Computed values

| crystal | space group | case | theory | remark | result |
|---|---|---|---|---|---|
| Nb5Cr | Cmmm | - | PET-OMat-S (machine-learned potential) | - | VRH shear modulus G 23.54 GPa; isotropic Young's modulus in the Voigt–Reuss–Hill (VRH) scheme 67.65 GPa; Voigt-Reuss-Hill Poisson ratio ν_VRH 0.437; longitudinal sound velocity v_l (polycrystalline) 5.038 km/s; aggregate shear-wave velocity V_S 1.685 km/s; elastic Debye temperature θ_D 220.9 K |
| Ni2W | Immm | - | DFT-HSE06 | without LO-TO splitting | maximum zone-center phonon frequency (no LO-TO splitting) 273 cm-1 |
| Sr2TeH2 | I4/mmm | - | r²SCAN-L | doubtful | average electron effective mass 0.43 m₀ |
| ordered LaRuGe0.5Si0.5 | P4mm | - | PET-OMAD-S (machine-learned potential) | - | C44 13.95 GPa; Voigt-Reuss-Hill Poisson ratio ν_VRH 0.330; longitudinal sound velocity v_l (polycrystalline) 4.091 km/s; aggregate shear-wave velocity V_S 2.059 km/s; elastic Debye temperature θ_D 248.4 K |
| RuTa2Ti | F-43m | under 9 GPa pressure | N12 | - | volume per atom 15.3 Å³/atom |
| Au4Ru2Sc3Zr3 | I4/mmm | - | DFT-HSE06 | - | volume per atom 18.7 Å³/atom |
| MgBaAsBr | P4/nmm | - | DFT-HSE06 | - | theoretical energy band gap 1.83 eV |
| CaMg3O4 | Cmmm | - | DFT-PBEsol | without LO-TO splitting | maximum zone-center phonon frequency (no LO-TO splitting) 569 cm-1 |
| TaTiSi2As2 | P4mm | - | DFT-r2SCAN | - | phonon contribution to the basal-plane electrical resistivity at 300 K 18.50 uOhm cm; phonon-limited resistivity along the c axis at 300 K 83.44 uOhm cm; e-ph coupling constant 0.358; electronic MFP λ_e (T = 300 K) 9.453 nm |
| LaGe2Al2 | I4/mmm | - | DFT-r2SCAN | - | mass per unit volume 5.448 g/cc; ⟨d_NN⟩ 2.718 Å; unit cell dimension a 4.102 Å; lattice parameter c 12.25 Å; Ge-site bond length averaged over the 5 nearest neighbours 2.663 Å |
| ZnLiRbSe2 | I-4m2 | - | DFT-PBEsol | - | average electron effective mass 0.18 m₀ |
| ordered ZrS0.5Se1.5 | P-3m1 | - | BEEF-vdW | - | enthalpy of formation -1.41 eV per atom |
| LiKCsSb | R3m | - | PET-OMat-S (machine-learned potential) | - | C44 2.50 GPa; Voigt-Reuss-Hill Poisson ratio ν_VRH 0.267; longitudinal sound velocity v_l (polycrystalline) 1.955 km/s; aggregate shear-wave velocity V_S 1.102 km/s; elastic Debye temperature θ_D 104.0 K |
| ordered Sn0.5Si0.5PbO4 | Immm | - | DFT-PBEsol | - | lowest Γ-point phonon frequency excluding acoustic modes (imaginary reported as negative) 46.97 cm-1 |
| Zn6ZrO8 | Fm-3m | - | DFT-PBEsol | doubtful | static dielectric constant 27.8 |
| SnCa2S3 | Immm | - | DFT-r2SCAN | doubtful: the cell's symmetry or starting geometry may have kept it from a lower structure | m_h* (harmonic average over directions) 0.295 m₀ |